chalcopyrite ZnSnAs2 [I-42d] / PBEsol / elastic constant C44 42.14 GPa / Poisson's ratio (Hill average) 0.277 / longitudinal speed of sound in a polycrystal 4.333 km/s / transverse speed of sound in a polycrystal 2.405 km/s / elastic Debye temperature 272.5 K [experimental value: transverse speed of sound 2.49 km/s, Debye temperature 271 K (chalcopyrite)]
TiPt (110) [P4/mmm, No. 123], 9.8 Å thick layer / MEAM (force field) / surface energy 2.87 J/m²
hexagonal TiB2, Bi_Ti, 1-in-8 replacement / LAK / density of states within about 0.4 eV of the Fermi level 0.212 states/eV per atom
Ti2Al [Pnma], (100) surface, 10.2 Å film / r2SCAN / mean distance to the nearest neighbour 2.740 Å / distance between the film's outermost nuclei 8.739 Å / shortest distance between two atoms 2.692 Å
Al4CN2O [I-42m, No. 121], neutral V_O, calculated in a cell of 40 atoms / r2SCAN / mean outward shift of the defect site's first shell of neighbours -0.007 Å / largest shift of a host atom 0.031 Å
ScWF6 [Fm-3m] / LDA (remark: doubtful: a missing or small moment may come from starting with too little spin, or none) / density of states within about 0.4 eV of the Fermi level 0.906 states/eV per atom
Cs2PtCl4 [P4/mmm, No. 123], Ga_Pt, 1-in-4 replacement / DD-RSH-CAM (remark: doubtful) / calculated widest gap near the Fermi level 3.218 eV
Mg2Pd9In [P4/mmm, No. 123], Ag_In, 1-in-4 replacement / PBEsol / substitution energy 1.65 eV
NbAsO5 (100) [P4/n, No. 85], 6.6 Å thick layer / HSE06 / ionization potential 9.27 eV
Ti3Ta3C4Si2 [P-3m1, No. 164], neutral V_C (site 2 of 2), 48-atom cell, chemical potentials of the pure elements / r2SCAN / formation energy 2.38 eV
Nb2RhAu2 [Immm] / N12 / density of states within about 0.4 eV of the Fermi level 0.756 states/eV per atom
BaCuAlSi2 [I-4m2, No. 119] / OFR2 / density of states within about 0.4 eV of the Fermi level 0.243 states/eV per atom
NbMoW12Al2 [C2/m, No. 12] / MS-B86bl / density of states within about 0.4 eV of the Fermi level 0.593 states/eV per atom
Ca2Zn3GaGe4 [P-4m2, No. 115] / r2SCAN / lattice constant a 4.345 Å / lattice constant c 10.38 Å
LaRhBN [P4/nmm], (001) surface, 7.5 Å film / r²SCAN+SOC / work function 1.83 eV
Hf2As [P31m], Sb substituting for As (site 1 of 2), 1 in 9 / optPBE-vdW / density of states within about 0.4 eV of the Fermi level 0.719 states/eV per atom